Computed values

PBEsol gives a two-dimensional (2D) nanosheet of Pt3S4Se4V (remark: doubtful: the moment doesn't fit the electron count, so bands are partly filled on this k-mesh) a largest spin moment on one atom of 0.942 μB.